DFT results

Within transition-state theory on rev-vdW-DF2//r2SCAN+rVV10, the reaction O-H* + ZrCl4 → O-ZrCl3* + HCl (first ligand exchange) on hydroxylated anatase TiO2(001), with 4.7 terminal OH per nm² (1.28 nm² cell) (remark: r2SCAN+rVV10 missed its lab check on barriers) is found to have a log10 of the rate constant of crossing the barrier in s⁻¹ (from the adsorbed state, 400 °C) of 8.4. Within transition-state theory on r2SCAN+rVV10, the ligand transfer F* + Ga(CH3)3 → CH3* + GaF(CH3)2, which hands CH3 to a top Hf atom (originally bonded to 6 F) on HfF₄ (100) surface (periodic surface cell, 1.52 nm² in area) (remark: this method missed its lab check on barriers; a lower path may exist; the products lie above the transition state) is found to have a log10 of the rate constant of crossing the barrier in s⁻¹ (from the adsorbed state, 150 °C) of 10.4, a log10 of the rate constant of crossing the barrier in s⁻¹ (from the adsorbed state, 250 °C) of 10.8 and a log10 of the rate constant of crossing the barrier in s⁻¹ (from the adsorbed state, 350 °C) of 11.0. Within transition-state theory on HSE06-D3(BJ)//r2SCAN+rVV10, the reaction PH2C(CH3)3(g) → PHC(CH3)3* + H* (dissociative adsorption) at the two atoms of one dimer (bare As and bare As) on clean InAs(001)-β2(2×4) (the dimer is a top one, 2.96 nm² cell) (remark: r2SCAN+rVV10 missed its lab check on barriers; the adsorbed state is at another site) is found to have a log10 of the rate constant of crossing the barrier in s⁻¹ (from the adsorbed state, 400 °C) of -0.3, a log10 of the rate constant of crossing the barrier in s⁻¹ (from the adsorbed state, 550 °C) of 2.2 and a log10 of the rate constant of crossing the barrier in s⁻¹ (from the adsorbed state, 700 °C) of 3.9. Within transition-state theory on r2SCAN+rVV10, the reaction Bi (adatom) + Si (top layer) → Bi (top layer) + Si (adatom) (an adatom's exchange into the top layer) on clean Si(001)-2x1 with its in-plane lattice constant changed by −3.0% (slab model with a 2.22 nm² lateral cell) (remark: not checked against measurements) is found to have a log10 of the rate constant of crossing the barrier in s⁻¹ (400 °C) of 3.3, a log10 of the rate constant of crossing the barrier in s⁻¹ (600 °C) of 5.6, a log10 of the rate constant of crossing the barrier in s⁻¹ (800 °C) of 7.0 and a log10 of the rate constant of crossing the barrier in s⁻¹ (1000 °C) of 8.0. Within transition-state theory on HSE06-D3(BJ)//r2SCAN+rVV10, the etch step (*N)(*O)2Si(NH2) + HCl(g) → (*N)(*O)2SiCl + NH3(g) (HCl replacing NH2) on amorphous Si₂N₂O surface with 1.7 NH₂/nm², 3.4 OH/nm² and 3.4 NH/nm² (reacting Si: initial d(Si-O) = 1.63, 1.64 Å, d(Si-N) = 1.71, 1.72 Å, 1.71 Å bond broken, 1.18 nm² supercell) (remark: r2SCAN+rVV10 missed its lab check on barriers; a higher saddle may lie on the way; a proton is already shared or passed in the adsorbed state; its edge-sharing tetrahedra may be unusually reactive; one patch of a glass that a learned potential made; one site of one small amorphous model; the saddle covers only a later part of the step; the surface is metastable, as it has a lower form) is found to have a log10 of the rate constant of crossing the barrier in s⁻¹ (from the adsorbed state, 25 °C) of 0.3, a log10 of the rate constant of crossing the barrier in s⁻¹ (from the adsorbed state, 250 °C) of 5.8 and a log10 of the rate constant of crossing the barrier in s⁻¹ (from the adsorbed state, 600 °C) of 8.7. The reaction N-H* + N-Zr(NMe2)3* → (N)2Zr(NMe2)2* + HNMe2 (later ligand exchange; following N-H* + Zr(NMe2)4 → N-Zr(NMe2)3* + HNMe2; the grafted Zr is bonded to one NH and one NH2 of the surface) on β-phase Si₃N₄(0001) at coverages of 6.0 NH₂ nm⁻² and 6.0 NH nm⁻² (simulation box cross-sectional area: 1.50 nm2) was studied in transition-state theory on r2SCAN+rVV10 (remark: this method missed its lab check on barriers; may be largely strain), where its log10 of the rate constant of crossing the barrier in s⁻¹ (100 °C) equals 5.7, its log10 of the rate constant of crossing the barrier in s⁻¹ (200 °C) equals 7.3, its log10 of the rate constant of crossing the barrier in s⁻¹ (300 °C) equals 8.3 and its log10 of the rate constant of crossing the barrier in s⁻¹ (400 °C) equals 9.0. Within transition-state theory on r2SCAN+rVV10, the etch step (*Si)GeF3 + HF(g) + H2O(g) → *SiH + GeF4(g) + H2O(g) (HF breaking the last Ge-Si back bond, with H2O as the proton's relay; once the site has reacted with 2 HF) on Si₀.₅Ge₀.₅(100)(2×1) with two H per dimer (one on each atom) (Ge site with initial Ge-F bond lengths of 1.73, 1.75 and 1.75 Å and Ge-Si of 2.39 Å, cleavage of the 2.39 Å bond, 1.22 nm² surface cell) (remark: this method missed its lab check on barriers; a lower path may exist; one random arrangement of the alloy) is found to have a log10 of the rate constant of crossing the barrier in s⁻¹ (from the adsorbed state, 25 °C) of -25.4, a log10 of the rate constant of crossing the barrier in s⁻¹ (from the adsorbed state, 250 °C) of -9.9 and a log10 of the rate constant of crossing the barrier in s⁻¹ (from the adsorbed state, 600 °C) of -1.7. The reaction AsH2C(CH3)3(g) → AsHC(CH3)3* + H* (dissociative adsorption) at neighbouring atoms of two dimers in one row (bare Si and bare Si) on adsorbate-free Si(001)-(2×1) (slab model with a 2.36 nm² lateral cell) was studied in transition-state theory on r2SCAN+rVV10 (remark: this method missed its lab check on barriers; the path was followed in a higher electronic state), where its log10 of the rate constant of crossing the barrier in s⁻¹ (from the adsorbed state, 400 °C) equals 10.3, its log10 of the rate constant of crossing the barrier in s⁻¹ (from the adsorbed state, 600 °C) equals 10.9 and its log10 of the rate constant of crossing the barrier in s⁻¹ (from the adsorbed state, 800 °C) equals 11.3. Within transition-state theory on HSE06-D3(BJ)//r2SCAN+rVV10 with a ωB97M-V cluster correction, the reaction (O)2BCl* + H2O → (O)2B(OH)* + HCl (co-reactant's ligand exchange; following O-H* + BCl3 → O-BCl2* + HCl and then O-H* + O-BCl2* → (O)2BCl* + HCl; the grafted B is bonded to two O of the surface) on a-SiO₂ (4.1 OH/nm²) (simulation box cross-sectional area: 1.45 nm2) (remark: r2SCAN+rVV10 missed its lab check on barriers; one patch of a glass that a learned potential made) is found to have a log10 of the rate constant of crossing the barrier in s⁻¹ (from the adsorbed state, 300 °C) of 8.5 and a log10 of the rate constant of crossing the barrier in s⁻¹ (from the adsorbed state, 400 °C) of 9.0. The reaction C2H5* + H* → C2H6(g) (recombinative desorption) at two neighbouring top atoms (N-C2H5 and N-H) on otherwise H-covered GaN(000-1) (H on three top atoms in four, 1.05 nm² cell) was studied in transition-state theory on r2SCAN+rVV10 (remark: this method missed its lab check on barriers; a spin crossing wasn't calculated; its electronic state is in doubt), where its log10 of the rate constant of crossing the barrier in s⁻¹ (700 °C) equals -3.0, its log10 of the rate constant of crossing the barrier in s⁻¹ (900 °C) equals 0.2 and its log10 of the rate constant of crossing the barrier in s⁻¹ (1100 °C) equals 2.5. Within transition-state theory on RPBE//r2SCAN+rVV10, the etch step *InCl2 + Cl2(g) → *InCl2-Cl + Cl (on 1 P), where Cl is shared with In (Cl2 splitting its Cl-Cl bond; once the site has reacted with 2 Cl2) on bare InP(110) (1.47 nm² cell) (remark: not checked against measurements; a barrierless path may exist; a higher saddle may lie on the way; a lower path may exist; the reference surface relaxed to a lower form; the saddle covers only a later part of the step) is found to have a log10 of the rate constant of crossing the barrier in s⁻¹ (from the start of the path, 25 °C) of 1.4, a log10 of the rate constant of crossing the barrier in s⁻¹ (from the start of the path, 250 °C) of 6.1 and a log10 of the rate constant of crossing the barrier in s⁻¹ (from the start of the path, 600 °C) of 8.6. The reaction WCl5 → WCl4* + Cl* (dissociative adsorption) on bare α-Al2O3(0001) (simulation box cross-sectional area: 1.37 nm2) was studied in transition-state theory on HSE06-D3(BJ)//r2SCAN+rVV10 (remark: r2SCAN+rVV10 missed its lab check on barriers), where its log10 of the rate constant of crossing the barrier in s⁻¹ (from the adsorbed state, 100 °C) equals 10.7, its log10 of the rate constant of crossing the barrier in s⁻¹ (from the adsorbed state, 200 °C) equals 11.0, its log10 of the rate constant of crossing the barrier in s⁻¹ (from the adsorbed state, 300 °C) equals 11.3 and its log10 of the rate constant of crossing the barrier in s⁻¹ (from the adsorbed state, 400 °C) equals 11.4. The reaction O-H* + O-Mg(C5H5)* → (O)2Mg* + CpH (later ligand exchange; following O-H* + MgCp2 → O-Mg(C5H5)* + CpH; the grafted Mg is bonded to two O and one OH of the surface) on hydroxylated m-HfO₂(-111) with 2.3 terminal and 2.3 bridging OH per nm² (simulation box cross-sectional area: 1.31 nm2) was studied in transition-state theory on rev-vdW-DF2//r2SCAN+rVV10 (remark: r2SCAN+rVV10 missed its lab check on barriers; the products lie above the transition state), where its log10 of the rate constant of crossing the barrier in s⁻¹ (100 °C) equals -1.1, its log10 of the rate constant of crossing the barrier in s⁻¹ (200 °C) equals 1.7, its log10 of the rate constant of crossing the barrier in s⁻¹ (300 °C) equals 3.5 and its log10 of the rate constant of crossing the barrier in s⁻¹ (400 °C) equals 4.8. The reaction O-TiCl3* + H2O → O-TiCl2(OH)* + HCl (co-reactant's ligand exchange; following O-H* + TiCl4 → O-TiCl3* + HCl; the grafted Ti is bonded to two O and one OH of the surface) on a-Ta₂O₅ (4.7 OH/nm²) (simulation box cross-sectional area: 1.27 nm2) was studied in transition-state theory on rev-vdW-DF2//r2SCAN+rVV10 (remark: r2SCAN+rVV10 missed its lab check on barriers; a higher saddle may lie on the way; one patch of a glass that a learned potential made; the barrier may be largely the molecule's release from another site; the products lie above the transition state), where its log10 of the rate constant of crossing the barrier in s⁻¹ (from the adsorbed state, 300 °C) equals 4.6 and its log10 of the rate constant of crossing the barrier in s⁻¹ (from the adsorbed state, 400 °C) equals 5.8. The reaction SiH2Cl* → SiHCl* + H* (decomposition of an adsorbed fragment; the group's H moves to a surface Si atom that is three or more bonds from its site, and its Si atom bonds to a surface Si atom that is two bonds from its site) at the two atoms of one dimer (Si-SiH2Cl and Si-Cl) on otherwise clean Si(001)-2×1, with one P atom just under the site (2.36 nm² cell) was studied in transition-state theory on rev-vdW-DF2//r2SCAN+rVV10 (remark: r2SCAN+rVV10 missed its lab check on barriers; a bare dimer is flat rather than buckled in some state; a spin crossing wasn't calculated; its electronic state is in doubt; the reference surface relaxed to a lower form), where its log10 of the rate constant of crossing the barrier in s⁻¹ (400 °C) equals 5.9. Within transition-state theory on HSE06-D3(BJ)//r2SCAN+rVV10 with a ωB97M-V cluster correction, the etch step (*Ge)GeF3 → *GeF + GeF2(g) (GeF2 leaving; once the site has reacted with 2 HF) on H-terminated Ge(111) (one H per surface Ge atom) (simulation box with 1.25 nm² in-plane area) (remark: r2SCAN+rVV10 missed its lab check on barriers) is found to have a log10 of the rate constant of crossing the barrier in s⁻¹ (25 °C) of -5.0, a log10 of the rate constant of crossing the barrier in s⁻¹ (250 °C) of 3.1 and a log10 of the rate constant of crossing the barrier in s⁻¹ (600 °C) of 7.4. The reaction Co(C5H5)(CO)* → Co(C5H5)* + CO* (further dissociation; following CoCp(CO)2 → Co(C5H5)(CO)* + CO*; the grafted Co is bonded to three Pt of the surface) on bare Pt(111) (1.07 nm² cell) was studied in transition-state theory on r2SCAN+rVV10 (remark: not checked against measurements; its electronic state is in doubt), where its log10 of the rate constant of crossing the barrier in s⁻¹ (from the start of the path, 100 °C) equals 9.3, its log10 of the rate constant of crossing the barrier in s⁻¹ (from the start of the path, 200 °C) equals 10.1, its log10 of the rate constant of crossing the barrier in s⁻¹ (from the start of the path, 300 °C) equals 10.6 and its log10 of the rate constant of crossing the barrier in s⁻¹ (from the start of the path, 400 °C) equals 11.0. The reaction O-H* + Ta(NMe2)5 → O-Ta(NMe2)4* + HNMe2 (first ligand exchange) on hydroxylated β-Ga₂O₃(010) surface (5.8 terminal OH nm⁻², 5.8 bridging OH nm⁻²) (slab model with a 1.37 nm² lateral cell) was studied in transition-state theory on rev-vdW-DF2//r2SCAN+rVV10 (remark: r2SCAN+rVV10 missed its lab check on barriers), where its log10 of the rate constant of crossing the barrier in s⁻¹ (from the adsorbed state, 100 °C) equals 7.9, its log10 of the rate constant of crossing the barrier in s⁻¹ (from the adsorbed state, 200 °C) equals 8.7, its log10 of the rate constant of crossing the barrier in s⁻¹ (from the adsorbed state, 300 °C) equals 9.3 and its log10 of the rate constant of crossing the barrier in s⁻¹ (from the adsorbed state, 400 °C) equals 9.6. The reaction H* + H* → H2(g) (recombinative desorption) at two bonded surface atoms (Ga-H and Sb-H) on otherwise clean (110)-oriented GaAs surface (slab model with a 1.35 nm² lateral cell) was studied in transition-state theory on ωB97M-V//r2SCAN+rVV10 (remark: r2SCAN+rVV10 missed its lab check on barriers), where its log10 of the rate constant of crossing the barrier in s⁻¹ (400 °C) equals 3.4, its log10 of the rate constant of crossing the barrier in s⁻¹ (550 °C) equals 5.1 and its log10 of the rate constant of crossing the barrier in s⁻¹ (700 °C) equals 6.4. The reaction GaMe3 → GaMe2* + Me* (dissociative adsorption) on bare wurtzite ZnO(10-10) (1.34 nm² cell) was studied in transition-state theory on HSE06-D3(BJ)//r2SCAN+rVV10 (remark: r2SCAN+rVV10 missed its lab check on barriers; a lower path may exist), where its log10 of the rate constant of crossing the barrier in s⁻¹ (from the adsorbed state, 100 °C) equals 4.5, its log10 of the rate constant of crossing the barrier in s⁻¹ (from the adsorbed state, 200 °C) equals 6.2, its log10 of the rate constant of crossing the barrier in s⁻¹ (from the adsorbed state, 300 °C) equals 7.3 and its log10 of the rate constant of crossing the barrier in s⁻¹ (from the adsorbed state, 400 °C) equals 8.1. Within transition-state theory on rev-vdW-DF2//r2SCAN+rVV10, the etch step *OH + *OH → *O + H2O(g) (H2O forming from OH and a neighbouring OH; once the site has reacted with 2 HCl) on clean tetragonal SrTiO₃(001) with TiO₂ as the outermost layer (periodic surface cell, 1.21 nm² in area) (remark: not checked against measurements; the initial surface may have a lower form; the products lie above the transition state) is found to have a log10 of the rate constant of crossing the barrier in s⁻¹ (25 °C) of 1.2, a log10 of the rate constant of crossing the barrier in s⁻¹ (250 °C) of 6.2 and a log10 of the rate constant of crossing the barrier in s⁻¹ (600 °C) of 8.8. The ligand transfer F* + HCOOH → HCOO* + HF, which hands HCOO to a top Mg atom (originally bonded to 5 F) on MgF₂ (110) surface (periodic surface cell, 1.58 nm² in area) was studied in transition-state theory on r2SCAN+rVV10 (remark: this method missed its lab check on barriers; a lower path may exist), where its log10 of the rate constant of crossing the barrier in s⁻¹ (from the adsorbed state, 150 °C) equals -1.6, its log10 of the rate constant of crossing the barrier in s⁻¹ (from the adsorbed state, 250 °C) equals 1.1 and its log10 of the rate constant of crossing the barrier in s⁻¹ (from the adsorbed state, 350 °C) equals 2.9. The etch step *OH + *OH → *O + H2O(g) (H2O forming from OH and a neighbouring OH; once the site has reacted with 2 HBr) on bare bixbyite In2O3(111) (1.78 nm² cell) was studied in transition-state theory on r2SCAN+rVV10 (remark: not checked against measurements; the initial surface may have a lower form; the products lie above the transition state), where its log10 of the rate constant of crossing the barrier in s⁻¹ (25 °C) equals -11.7, its log10 of the rate constant of crossing the barrier in s⁻¹ (250 °C) equals -1.1 and its log10 of the rate constant of crossing the barrier in s⁻¹ (600 °C) equals 4.5. The reaction MoCl4* → MoCl3* + Cl* (further dissociation; following MoCl5 → MoCl4* + Cl*; the grafted Mo is bonded to four Ta of the surface) on bare Ta(110) (1.23 nm² cell) was studied in transition-state theory on RPBE//r2SCAN+rVV10 (remark: not checked against measurements; a lower path may exist; the starting surface has a lower form), where its log10 of the rate constant of crossing the barrier in s⁻¹ (100 °C) equals 11.6, its log10 of the rate constant of crossing the barrier in s⁻¹ (200 °C) equals 11.9, its log10 of the rate constant of crossing the barrier in s⁻¹ (300 °C) equals 12.1 and its log10 of the rate constant of crossing the barrier in s⁻¹ (400 °C) equals 12.2. The reaction CoCp(CO)2 → Co(C5H5)(CO)* + CO* (dissociative adsorption) on adsorbate-free TiN(100) (slab model with a 1.16 nm² lateral cell) was studied in transition-state theory on r2SCAN+rVV10 (remark: this method missed its lab check on barriers; its electronic state is in doubt), where its log10 of the rate constant of crossing the barrier in s⁻¹ (from the adsorbed state, 100 °C) equals 9.0, its log10 of the rate constant of crossing the barrier in s⁻¹ (from the adsorbed state, 200 °C) equals 9.9, its log10 of the rate constant of crossing the barrier in s⁻¹ (from the adsorbed state, 300 °C) equals 10.5 and its log10 of the rate constant of crossing the barrier in s⁻¹ (from the adsorbed state, 400 °C) equals 11.0. Within transition-state theory on HSE06-D3(BJ)//r2SCAN+rVV10, the reaction AlCl3(g) + H* → AlCl2* + HCl(g) (exchange with a surface group; the molecule's Cl atom bonds to the surface group's H atom, and the rest of the molecule stays on the surface) at a surface N adatom on H-covered InN(0001) with a 2×2 N-adatom reconstruction (slab model with a 1.30 nm² lateral cell) (remark: not checked against measurements; a lower path may exist; the products lie above the transition state; the saddle may be that of another motion) is found to have a log10 of the rate constant of crossing the barrier in s⁻¹ (from the adsorbed state, 400 °C) of -10.6, a log10 of the rate constant of crossing the barrier in s⁻¹ (from the adsorbed state, 550 °C) of -6.1 and a log10 of the rate constant of crossing the barrier in s⁻¹ (from the adsorbed state, 700 °C) of -3.0. Within transition-state theory on r2SCAN+rVV10, the reaction S-H* + InMe3 → S-InMe2* + CH4 (first ligand exchange) on zinc-blende ZnS(110) covered with one H₂S per outermost Zn, of which one third are split into SH and H (slab model with a 1.22 nm² lateral cell) (remark: this method missed its lab check on barriers) is found to have a log10 of the rate constant of crossing the barrier in s⁻¹ (from the adsorbed state, 100 °C) of 10.3, a log10 of the rate constant of crossing the barrier in s⁻¹ (from the adsorbed state, 200 °C) of 10.8, a log10 of the rate constant of crossing the barrier in s⁻¹ (from the adsorbed state, 300 °C) of 11.2 and a log10 of the rate constant of crossing the barrier in s⁻¹ (from the adsorbed state, 400 °C) of 11.4. Within transition-state theory on rev-vdW-DF2//r2SCAN+rVV10, the reaction CH3* + H* → CH4(g) (recombinative desorption) at two top atoms that face each other across a trough (Ga-CH3 and Sb-H) on otherwise clean (110)-oriented GaSb surface (slab model with a 1.58 nm² lateral cell) (remark: r2SCAN+rVV10 missed its lab check on barriers) is found to have a log10 of the rate constant of crossing the barrier in s⁻¹ (400 °C) of 5.2, a log10 of the rate constant of crossing the barrier in s⁻¹ (550 °C) of 6.5 and a log10 of the rate constant of crossing the barrier in s⁻¹ (700 °C) of 7.4. Within transition-state theory on HSE06-D3(BJ)//r2SCAN+rVV10, the reaction O-H* + O-GaEt2* → (O)2GaEt* + C2H6 (later ligand exchange; following O-H* + GaEt3 → O-GaEt2* + C2H6; the grafted Ga is bonded to two O of the surface) on a-InGaZnO₄ with 6.9 OH/nm² (slab model with a 1.16 nm² lateral cell) (remark: r2SCAN+rVV10 missed its lab check on barriers; a higher saddle may lie on the way; a lower path may exist; one patch of a glass that a learned potential made) is found to have a log10 of the rate constant of crossing the barrier in s⁻¹ (100 °C) of -9.2, a log10 of the rate constant of crossing the barrier in s⁻¹ (200 °C) of -4.8, a log10 of the rate constant of crossing the barrier in s⁻¹ (300 °C) of -1.9 and a log10 of the rate constant of crossing the barrier in s⁻¹ (400 °C) of 0.2. Within transition-state theory on r2SCAN+rVV10, the reaction CH3* + H* → CH4(g) (recombinative desorption) at two top atoms that face each other across a trough (Ga-CH3 and As-H) on otherwise clean (110)-oriented GaAs surface (slab model with a 1.35 nm² lateral cell) (remark: this method missed its lab check on barriers) is found to have a log10 of the rate constant of crossing the barrier in s⁻¹ (400 °C) of 4.5, a log10 of the rate constant of crossing the barrier in s⁻¹ (550 °C) of 6.0 and a log10 of the rate constant of crossing the barrier in s⁻¹ (700 °C) of 7.0. Within transition-state theory on RPBE//r2SCAN+rVV10, the reaction AsH2* → AsH* + H* (decomposition of an adsorbed fragment; the group's H moves to a surface As atom that is three or more bonds from its site) at two bonded surface atoms (Al-AsH2 and As-H) on otherwise clean AlAs(110) (1.36 nm² cell) (remark: r2SCAN+rVV10 missed its lab check on barriers; a lower path may exist) is found to have a log10 of the rate constant of crossing the barrier in s⁻¹ (400 °C) of 1.6, a log10 of the rate constant of crossing the barrier in s⁻¹ (550 °C) of 3.6 and a log10 of the rate constant of crossing the barrier in s⁻¹ (700 °C) of 4.9. Within transition-state theory on r2SCAN+rVV10, the reaction O-Sn(tBu)(NMe2)2* + H2O → O-Sn(tBu)(NMe2)(OH)* + HNMe2 (co-reactant's ligand exchange; following O-H* + Sn(tBu)(NMe2)3 → O-Sn(tBu)(NMe2)2* + HNMe2; the grafted Sn is bonded to one O of the surface) on hydroxylated rutile SnO2(110), with 4.7 terminal OH and 4.7 bridging OH per nm² (1.29 nm² cell) (remark: this method missed its lab check on barriers; a lower path may exist; sensitive to the slab's thickness) is found to have a log10 of the rate constant of crossing the barrier in s⁻¹ (from the adsorbed state, 300 °C) of 9.7 and a log10 of the rate constant of crossing the barrier in s⁻¹ (from the adsorbed state, 400 °C) of 10.3.